ordered CuBS1.5Se0.5 in Pc, no. 7 (uniaxial strain ε = +3% along [100]) was studied in HLE16, where its calculated direct band gap equals 2.756 eV. BaPdCuGa in R3m, no. 160 was studied in SevenNet-0 (machine-learned potential), where its enthalpy of formation equals -0.5 eV/atom. Within PBE0, HgPb4S3Se2 in I4/mmm, no. 139 is found to have a calculated direct band gap of 1.796 eV. Within r2SCAN, Ni2GeSi in P21/m (+1% biaxial strain in the (001) plane) is found to have a d_max from Si to its first coordination shell of 2.414 Å and a strain along the (001) plane normal of -0.953 %.